DFT results

[r2SCAN] tetragonal ZnSrSbH (P4/nmm): states at Fermi level with spin-orbit coupling = 0.014 per eV per atom
[r2SCAN] RbLiAmO3 (Cmcm): states at Fermi level with spin-orbit coupling = 0.28 per eV per atom
[r2SCAN+rVV10] monoclinic Ba5P5I3 (C2/m): states at Fermi level with spin-orbit coupling = 0.14 per eV per atom
[r2SCAN] monoclinic BiAg5Se5 (C2/m): states at Fermi level with spin-orbit coupling = 0.37 per eV per atom
[r2SCAN] tetragonal Pt6MnMg (P4/mmm): states at Fermi level with spin-orbit coupling = 0.75 per eV per atom, cohesive energy with spin-orbit coupling = 5.02 eV/atom
[r2SCAN] tetragonal Pt2PdV (I4/mmm): states at Fermi level with spin-orbit coupling = 0.73 per eV per atom
[r2SCAN] orthorhombic SnZn2Ca6 (Immm): states at Fermi level with spin-orbit coupling = 0.51 per eV per atom
[r2SCAN] HfAgAuZn (F-43m): states at Fermi level with spin-orbit coupling = 0.40 per eV per atom
[r2SCAN+rVV10] Eu2AgTe4 (P-4m2): states at Fermi level with spin-orbit coupling = 0.92 per eV per atom
[r2SCAN] orthorhombic Pt6Ni2Co (Fmmm): states at Fermi level with spin-orbit coupling = 0.81 per eV per atom, cohesive energy with spin-orbit coupling = 5.08 eV/atom
[r2SCAN] orthorhombic Os5Sc2B4 (Pbam): states at Fermi level with spin-orbit coupling = 0.16 per eV per atom, cohesive energy with spin-orbit coupling = 7.02 eV/atom
[r2SCAN] Ni2RuPt (I-4m2): states at Fermi level with spin-orbit coupling = 1.17 per eV per atom, cohesive energy with spin-orbit coupling = 5.06 eV/atom